DFT results

dangling bond of Si3≡Si• type near the Si(001)/HfO2 interface, 0.7 Å into the Si from interface 2, the lower (001) face of Si against HfO2, total charge 0, reaction: Si-H + NH3 → Si-NH2 + H2
functional: r2SCAN
remark: one path at one site in one model; an end point may not be fully relaxed; more than one step, with one saddle converged; not checked against measurements
transition-state energy ETS referenced to the isolated neutral passivated dangling bond and NH3(g): 0.56 eV

CdTe (space group F-43m), In on Cd's site at the Cd core of the 30° Shockley partial, Burgers vector 1/6⟨112⟩, line along ⟨110⟩, glide plane (111), core structure: glide set, unreconstructed, one defect per 18.5 Å of line
functional: dielectric-dependent r2SCAN hybrid on r2SCAN geometries
remark: the same calculation in r2SCAN missed its lab check in Si; only the best place tried, as it's hardly bound or is repelled; includes the potential of a charged line, which depends on the cell
binding energy to the dislocation in charge state +1 (positive = attractive): -0.18 eV

TiN(111), with a full layer of O in the places of the next N, and H on one O in three, intact adsorbed TaCl5, coverage 1.08 per nm²
functional: r2SCAN on r2SCAN+rVV10 geometries
remark: an idealized termination; a bond of the surface opens
Φ (with adsorbate): 4.58 eV

rhombohedral LaAlO3 (space group R-3c), N on O's site next to N on O's site, charge +2, C1 symmetry, local vibrational mode: the only one, mainly a stretch of N-N
functional: r2SCAN
remark: its lab check passed, but had no case like this
¹⁴N → ¹⁵N isotope shift of the harmonic frequency with both defect N atoms substituted: -47.8 1/cm

amorphous In-Ga-Zn oxide (In:Ga:Zn = 3:1:1), O atom (bonded to 2 In, 1 Ga and 1 Zn at 1.97 to 2.21 Å), defect-free, quenched sample 8
functional: r2SCAN with semicore states
remark: such values missed their lab check; a learned potential made the glass
¹⁷O QCC (C_Q): -2.34 MHz

amorphous InGaZnO4 slab bearing 6.9 OH per square nanometer of surface, gain peak (mostly the O-H stretch of weakly hydrogen-bonded OH bonded to two Zn) in the infrared difference spectrum (after less before, reacting groups only, field normal to the surface, 20 cm-1 line width) of the step O-H* + O-MoO2Cl* → (O)2MoO2* + HCl (earlier: MoO2Cl2 binds at O-H and loses Cl as HCl), in-plane cell area of 1.2 nm²
functional: r2SCAN+rVV10
remark: not checked against measurements; one small patch, and a learned potential made the glass; the product may have lower forms
increase in infrared intensity per cell (equivalent single line of the same height): 11 km/mol

the aqueous cleavage of the Si-O bond of SiF3-OSi(OH)3 (a cluster model of SiO2) by HF2⁻, 1 further explicit water, etchant at 1 mol/L, associative path
functional: r2SCAN-D4/SMD//B3LYP-D4
remark: this method missed its lab check; with so few waters the barrier may be far off
Gibbs free energy barrier at 25 °C (largest rise from the reactants or any preceding minimum): 34.0 kJ/mol
per-bond log10 TST rate (rate in s⁻¹) for 1 M etchant at T = 25 °C: 6.8

gas-phase protolysis SiH(N(CH3)2)(OCH3)2 + CH3OH → Si(N(CH3)2)(OCH3)3 + H2
functional: PBE0-D3(BJ)//ωB97X-D3(BJ)
remark: the same calculation in ωB97M-V missed its lab check on activation energies
enthalpic barrier at 298 K from infinitely separated reactants along the singlet reaction path: 97.4 kJ/mol